{"compound": "bismuth monotelluride (BiTe)", "space_group": "P-3m1, trigonal", "method": "r²SCAN+rVV10", "ρ [g/cc]": 8.00, "energy relative to the most stable decomposition products [meV per atom]": 4, "atomization energy per atom [eV/atom]": 2.75, "D(EF) [per eV per atom]": 0.02, "lab value": "density 8.16 g/cm³ (tsumoite, natural mineral, directly measured)"}
{"compound": "L21 InAg2Pr", "method": "r2SCAN", "ρ [g/cc]": 8.66, "energy relative to the most stable decomposition products [meV per atom]": -5, "D(EF) [per eV per atom]": 0.32}
{"compound": "Zn2Ni5Sb", "space_group": "Cmmm, orthorhombic", "method": "r2SCAN", "ρ [g/cc]": 9.23, "energy relative to the most stable decomposition products [meV per atom]": 68, "atomization energy per atom [eV/atom]": 3.72, "D(EF) [per eV per atom]": 0.65}
{"compound": "CaLa2Bi2", "space_group": "P4/mbm", "method": "r²SCAN+rVV10", "ρ [g/cc]": 7.24, "energy relative to the most stable decomposition products [meV per atom]": 6, "atomization energy per atom [eV/atom]": 4.24, "D(EF) [per eV per atom]": 0.29}
{"compound": "Ti2HfN4", "space_group": "Cmcm, orthorhombic", "method": "PBEsol", "ρ [g/cc]": 7.76, "energy relative to the most stable decomposition products [meV per atom]": 46, "D(EF) [per eV per atom]": 0.08}
{"compound": "Zn4Sr3Ge4", "space_group": "Immm, orthorhombic", "method": "r2SCAN", "ρ [g/cc]": 5.50, "energy relative to the most stable decomposition products [meV per atom]": 7, "atomization energy per atom [eV/atom]": 2.96, "D(EF) [per eV per atom]": 0.26}
{"compound": "Sn2Rh3Si", "space_group": "P1, triclinic", "method": "r2SCAN", "ρ [g/cc]": 9.91, "energy relative to the most stable decomposition products [meV per atom]": 115, "atomization energy per atom [eV/atom]": 5.10, "D(EF) [per eV per atom]": 0.18}
{"compound": "W8Sc7BiSr16O48", "space_group": "P-1, triclinic", "method": "r²SCAN+U", "ρ [g/cc]": 6.56, "energy relative to the most stable decomposition products [meV per atom]": 32}
{"compound": "HgCu2SiTe2Se2", "space_group": "C2, monoclinic", "method": "r2SCAN", "ρ [g/cc]": 6.35, "energy relative to the most stable decomposition products [meV per atom]": 33, "atomization energy per atom [eV/atom]": 3.06}
{"compound": "CaCs2I4", "space_group": "I4/mmm, tetragonal", "method": "r2SCAN", "ρ [g/cc]": 3.73, "energy relative to the most stable decomposition products [meV per atom]": 16, "atomization energy per atom [eV/atom]": 3.04}
{"compound": "BeZn3S4", "space_group": "R3m, rhombohedral", "method": "r2SCAN", "ρ [g/cc]": 3.78, "energy relative to the most stable decomposition products [meV per atom]": 37, "atomization energy per atom [eV/atom]": 3.51}
{"compound": "SrCaN", "space_group": "R3m", "method": "r2SCAN", "ρ [g/cc]": 2.94, "energy relative to the most stable decomposition products [meV per atom]": 20, "atomization energy per atom [eV/atom]": 3.66, "D(EF) [per eV per atom]": 0.27}